{"formula": "Pt1 Ru3", "sg": "Pm3̄m", "case": "using the Fe₃Pt cell parameters", "xc": "MS-B86bl", "electronic density of states near the Fermi level (within about 0.2 eV) [states/eV per atom]": 0.840, "average Fermi velocity [10⁵ m/s]": 6.928}